Crystal & Functional & Remark & Result \\
\hline
hafnium aluminum zirconium lanthanum oxide glass (Hf$_{0.6}$Al$_{0.16}$Zr$_{0.16}$La$_{0.08}$O$_{1.88}$) & r2SCAN+rVV10 & a learned potential made the glass & density 7.71 g/cm³ \\
hafnium zirconium yttrium oxide glass (Hf$_{0.59}$Zr$_{0.21}$Y$_{0.2}$O$_{1.9}$) & r2SCAN+rVV10 & a learned potential made the glass & density 7.821 g/cm³; Young's modulus 142.652 GPa; mean coordination of the cations 6.529; mean bond length 2.159 Å; formation energy -3.757 eV/atom \\
lanthanum titanium oxide glass (La$_{0.51}$Ti$_{0.49}$O$_{1.745}$) & r2SCAN+rVV10 & a learned potential made the glass & density 5.262 g/cm³; Young's modulus 93.514 GPa; mean coordination of the cations 6.302; mean bond length 2.260 Å; formation energy -3.605 eV/atom \\
Sb-Se-Ge glass (34 at.% Se and 6 at.% Ge, balance Sb) & r2SCAN+rVV10 & a learned potential made the glass & density 5.708 g/cm³; Young's modulus 28.190 GPa; mean coordination 2.887; mean bond length 2.753 Å; formation energy -0.027 eV/atom \\
Ta-Sc-O glass (cation ratio Ta:Sc = 88:12) & r2SCAN+rVV10 & a learned potential made the glass & density 7.29 g/cm³ \\
Ta-Ge-O glass (cation ratio Ta:Ge = 80:20) & r2SCAN+rVV10 & a learned potential made the glass & density 6.898 g/cm³; Young's modulus 88.866 GPa; mean coordination of the cations 5.367; mean bond length 1.925 Å; formation energy -2.788 eV/atom \\
tantalum lanthanum aluminum oxide glass (Ta$_{0.6}$La$_{0.23}$Al$_{0.17}$O$_{2.1}$) & r2SCAN+rVV10 & a learned potential made the glass & density 7.00 g/cm³ \\
zirconium aluminum oxide glass (Zr$_{0.58}$Al$_{0.42}$O$_{1.79}$) & r2SCAN+rVV10 & a learned potential made the glass & density 4.630 g/cm³; Young's modulus 144.308 GPa; mean coordination of the cations 5.697; mean bond length 2.023 Å; formation energy -3.475 eV/atom \\
As-Se-In glass (35 at.% Se and 17 at.% In, balance As) & r2SCAN+rVV10 & a learned potential made the glass & density 5.10 g/cm³ \\
amorphous Si66Al12P12Y10 oxide & r2SCAN+rVV10 & a learned potential made the glass & density 2.611 g/cm³; Young's modulus 75.787 GPa; mean coordination of the cations 4.242; mean bond length 1.730 Å; formation energy -2.992 eV/atom \\
amorphous La59Lu31Hf10 oxide & r2SCAN+rVV10 & a learned potential made the glass & density 7.269 g/cm³; Young's modulus 90.173 GPa; mean coordination of the cations 6.090; mean bond length 2.348 Å; formation energy -3.690 eV/atom \\
zirconium hafnium barium oxide glass (Zr$_{0.54}$Hf$_{0.38}$Ba$_{0.08}$O$_{1.92}$) & r2SCAN+rVV10 & a learned potential made the glass & density 6.91 g/cm³ \\